| Formula | Symmetry | System | experimental value | Theory | Remark | Result |
|---|---|---|---|---|---|---|
| rutile tin(IV) oxide | P42/mnm, #136 | Cd_Sn, lowest-energy structure taken separately for each charge | - | DD-r2SCAN | not checked against measurements | (-1/-2) level relative to the valence band maximum 1.87 eV; rate of change with pressure of ET − EV for the (-1/-2) level 28 meV/GPa; pressure coefficient of the (-1/-2) transition level relative to the conduction band, as depth below the CBM 26 meV/GPa |
| wurtzite gallium mononitride | - | Li_Ga–Be_i pair, overall spin moment 1 μB when the defect charge is +1, 0 μB when it is 0 | - | DD-r2SCAN | it has rearranged away from the named sites; the same atoms are lower as another defect | (+1/0) level relative to the valence band maximum 0.51 eV; (+1/0) level's depth below the conduction band minimum 3.18 eV |
| silicon carbodiimide nitride | Aea2, #41 | Pb_C | - | r2SCAN with HSE06 band edges | spin-orbit coupling matters here, and is left out; the host's gap may be too narrow | (+1/0) level relative to the valence band maximum 1.11 eV; (+1/0) level's depth below the conduction band minimum 4.66 eV; (0/-1) level relative to the valence band maximum 2.64 eV; (0/-1) level's depth below the conduction band minimum 3.13 eV; (-1/-2) level relative to the valence band maximum 3.30 eV; (-1/-2) level's depth below the conduction band minimum 2.47 eV |
| C | Fd-3m | As on C's site next to interstitial C, in its lowest form at each charge | - | r2SCAN | - | (0/-1) level relative to the valence band maximum 3.71 eV; rate of change with pressure of ET − EV for the (0/-1) level 2 meV/GPa; pressure coefficient of the (0/-1) transition level relative to the conduction band, as depth below the CBM 3 meV/GPa |
| diamond-cubic germanium | Fd-3m, #227 | Tc_Ge, overall spin moment 1 μB when the defect charge is 0, 0 μB when it is -1 | - | r2SCAN | one charge would lose its carrier to a band; this method missed its lab check | (0/-1) level relative to the valence band maximum -0.07 eV; (0/-1) level's depth below the conduction band minimum 0.52 eV |
| Si_Sn point defect in unsupported puckered 2D SnS | - | - | - | rev-vdW-DF2 | the same atoms are lower as another defect; such values missed their lab check | (+2/+1) level relative to the valence band maximum -0.20 eV; (+2/+1) level's depth below the conduction band minimum 1.71 eV; ε(+2/+1) − E_vac -4.99 eV; (+1/0) level relative to the valence band maximum 0.17 eV; (+1/0) level's depth below the conduction band minimum 1.33 eV; ε(+1/0) − E_vac -4.62 eV |
| ZB indium monophosphide | - | P_In, total magnetic moment 1 μB for q = +1 and 0 μB for q = 0, metastable configuration at q = 0 | - | r2SCAN | this method missed its lab check | (+1/0) level relative to the valence band maximum 0.88 eV; (+1/0) level's depth below the conduction band minimum 0.15 eV |
| Aurivillius-phase strontium bismuth tantalum oxide | Cmc21, #36 | As_O, lattice site of multiplicity 8 and Wyckoff letter b, bonded to 1 Ta, bond lengths averaging 1.89 Å | - | r2SCAN with HSE06 band edges | the host's gap is unsure; this method missed its lab check | (+5/+3) level relative to the valence band maximum 2.65 eV; (+5/+3) level's depth below the conduction band minimum 1.12 eV; (+3/-1) level relative to the valence band maximum 2.71 eV; (+3/-1) level's depth below the conduction band minimum 1.06 eV |
| cubic gallium monoarsenide | - | Ga_As–Zn_Ga pair, lowest-energy structure taken separately for each charge | - | r2SCAN | - | (0/-1) level relative to the valence band maximum 0.19 eV; rate of change with pressure of ET − EV for the (0/-1) level -1 meV/GPa; pressure coefficient of the (0/-1) transition level relative to the conduction band, as depth below the CBM 112 meV/GPa |
| α-quartz silicon(IV) oxide | P3221, #154 | Zr_Si–V_O pair, overall spin moment 0 μB when the defect charge is 0, 1 μB when it is -1 | - | r2SCAN | this method missed its lab check | (0/-1) level relative to the valence band maximum 5.84 eV; (0/-1) level's depth below the conduction band minimum 0.76 eV |
| an extra Ir atom in amorphous Ga2O3 | - | mean over cells' lowest sites | - | HSE06 on r2SCAN geometries | not checked against measurements; a learned potential made the glass; charge or spin leaves the guest in some cells; an electronic state is unsure | (+1/-1) level relative to the valence band maximum 3.58 eV |
| extra yttrium atom in organosilicate glass (SiCOH) with one methyl group per three Si | - | cell average, taking the minimum-energy configuration from each cell | - | DD-PBE0 on r2SCAN geometries | not checked against measurements; the glass is a bond-switching model | (+2/+1) level relative to the valence band maximum 4.25 eV; (+1/0) level relative to the valence band maximum 7.14 eV |
| tellurantimony (diantimony tritelluride) | - | H_i | - | HSE06 | an unsure finite-size correction; a lower state may be missing; spin-orbit coupling matters here, and is left out; this method missed its lab check | (+1/-1) level relative to the valence band maximum 0.13 eV |
| magnesium aluminium oxide spinel | - | Zn_i | - | G0W0@r2SCAN + r2SCAN relaxation energies | a lower state may be missing; the host's gap may be too narrow; not converged with the cell's size; not checked against measurements | (+2/0) level relative to the valence band maximum 7.01 eV |
| Ca on Mo's site in free-standing monolayer 2H-MoS2 | - | - | - | dielectric-dependent range-separated hybrid r2SCAN | such values missed their lab check | (-1/-2) level relative to the valence band maximum 2.34 eV; (-1/-2) level's depth below the conduction band minimum 0.41 eV; ε(-1/-2) − E_vac -4.32 eV |
| wurtzite aluminium nitride | P63mc, #186 | Sc_Al–H_i pair, total magnetic moment 0 μB for q = +1 and 1 μB for q = 0, metastable configuration at q = +1 | - | HSE06 | one charge is never the lowest (negative U) | (+1/0) level relative to the valence band maximum 3.82 eV; (+1/0) level's depth below the conduction band minimum 1.78 eV |
| A-type lanthanum sesquioxide | - | Au_La | - | HSE06 | spin-orbit coupling matters here, and is left out; less sure for a partly filled d or f shell; r2SCAN misplaces the host's 4f levels; the carriers may be the host's own; a charge may not be stable; the host's gap may be too narrow | (+3/+2) level relative to the valence band maximum 0.79 eV; (+3/+2) level's depth below the conduction band minimum 4.44 eV; (+2/0) level relative to the valence band maximum 1.27 eV; (+2/0) level's depth below the conduction band minimum 3.96 eV |
| B4 zinc monoxide | - | N_O–S_O pair, lowest-energy structure taken separately for each charge | - | HSE06 | its two charges lie on unlike sites or axes; not checked against measurements | (+1/0) level relative to the valence band maximum 0.97 eV; rate of change with pressure of ET − EV for the (+1/0) level -16 meV/GPa; pressure coefficient of the (+1/0) transition level relative to the conduction band, as depth below the CBM 32 meV/GPa |
| GaAlSb2 | P-4m2 | interstitial Mo, an ordered alloy | - | HSE06 | a lower state may be missing; spin-orbit coupling matters here, and is left out; less sure for a partly filled d or f shell; this method missed its lab check | (+1/0) level relative to the valence band maximum 0.50 eV; (+1/0) level's depth below the conduction band minimum 0.60 eV |
| sinoite (disilicon dinitride oxide) | - | Ni_Si, overall spin moment 5 μB when the defect charge is +1, 4 μB when it is 0 | - | r2SCAN | the spin is unsure; one charge would lose its carrier to a band; this method missed its lab check | (+1/0) level relative to the valence band maximum -0.07 eV; (+1/0) level's depth below the conduction band minimum 5.70 eV |
| W_i (within the layer) in free-standing single-layer WSi2N4 | - | - | - | r2SCAN+rVV10 with spin–orbit coupling | the same atoms are lower as another defect; such values missed their lab check | (+1/0) level relative to the valence band maximum 0.31 eV; (+1/0) level's depth below the conduction band minimum 1.92 eV; ε(+1/0) − E_vac -4.90 eV; (0/-1) level relative to the valence band maximum 1.93 eV; (0/-1) level's depth below the conduction band minimum 0.30 eV; ε(0/-1) − E_vac -3.29 eV |
| hafnium zirconate | P21, #4 | Pb_Zr, alloy with an ordered atomic arrangement | - | r2SCAN with HSE06 band edges | spin-orbit coupling matters here, and is left out; the host's gap may be too narrow | (0/-2) level relative to the valence band maximum 2.96 eV; (0/-2) level's depth below the conduction band minimum 2.75 eV |
| rutile magnesium difluoride | - | Mn_Mg | - | HSE06 | less sure for a partly filled d or f shell; the host's gap may be too narrow; this method missed its lab check | (+2/+1) level relative to the valence band maximum 1.32 eV; (+2/+1) level's depth below the conduction band minimum 8.14 eV; (+1/0) level relative to the valence band maximum 3.51 eV; (+1/0) level's depth below the conduction band minimum 5.96 eV |
| c-diindium trioxide | - | N_O–H_i pair, total magnetic moment 1 μB for q = +3 and 0 μB for q = +2, metastable configuration at q = +3 | - | r2SCAN | it has rearranged away from the named sites; one charge is never the lowest (negative U); the pair isn't bound at some charges; one charge would lose its carrier to a band; this method missed its lab check | (+3/+2) level relative to the valence band maximum -0.13 eV; (+3/+2) level's depth below the conduction band minimum 1.80 eV |
| CaF2 | Fm-3m | Na on Ca's site next to a vacancy of F, in its lowest form at each charge | - | DD-r2SCAN | not checked against measurements | (+1/0) level relative to the valence band maximum 2.72 eV; rate of change with pressure of ET − EV for the (+1/0) level -8 meV/GPa; pressure coefficient of the (+1/0) transition level relative to the conduction band, as depth below the CBM 79 meV/GPa |
| W_Se defect in a free-standing 2H-MoSe2 monolayer | - | - | - | r2SCAN+rVV10 with spin–orbit coupling | such values missed their lab check | (0/-1) level relative to the valence band maximum 1.13 eV; (0/-1) level's depth below the conduction band minimum 0.33 eV; ε(0/-1) − E_vac -4.35 eV |
| Si on Ge's site in free-standing monolayer GeS (puckered) | - | - | - | HSE06 | the defect holds the carrier little better than the perfect sheet does; such values missed their lab check | (+2/+1) level relative to the valence band maximum -0.65 eV; (+2/+1) level's depth below the conduction band minimum 3.11 eV; ε(+2/+1) − E_vac -6.24 eV |
| N on O's site in amorphous Ga-Zn oxide (Ga:Zn = 1:2) | - | at an O site originally bonded to Ga at 1.85 Å, Zn at 2.01 Å, Zn at 2.01 Å, Zn at 2.10 Å | - | HSE06 | a learned potential made the glass; not checked against measurements, and a related check on crystals missed; one site in one model; may include the glass's own relaxation | (+1/-1) level relative to the valence band maximum 1.19 eV |
| h-boron nitride | P63/mmc, #194 | Si_B, overall spin moment 0 μB when the defect charge is +1, 1 μB when it is 0 | BN (hexagonal, P63/mmc): defect level below the conduction band = 1.2 eV (film, for Si, donor, measured above 700 K, temperature-dependent resistivity) | DD-r2SCAN | - | (+1/0) level relative to the valence band maximum 4.03 eV; (+1/0) level's depth below the conduction band minimum 2.71 eV |
| cubic yttrium sesquioxide | Ia-3, #206 | Ti_Y, Y site, CN = 6 (O), d_avg = 2.28 Å, M = 1 μB (q = 0), 2 μB (q = -1) | - | DD-r2SCAN | - | (0/-1) level relative to the valence band maximum 5.86 eV; (0/-1) level's depth below the conduction band minimum 0.95 eV |
| diamond cubic elemental silicon | Fd-3m, #227 | As_Si–Pt_Si pair, lowest-energy structure taken separately for each charge | - | DD-r2SCAN | the spin is unsure | (0/-1) level relative to the valence band maximum 1.02 eV; rate of change with pressure of ET − EV for the (0/-1) level 0 meV/GPa; pressure coefficient of the (0/-1) transition level relative to the conduction band, as depth below the CBM -17 meV/GPa |
| substitutional Sb on the S site in freestanding 1T-ZrS2 monolayer | - | - | - | HSE06 | such values missed their lab check | (0/-1) level relative to the valence band maximum 1.40 eV; (0/-1) level's depth below the conduction band minimum 0.65 eV; ε(0/-1) − E_vac -5.71 eV |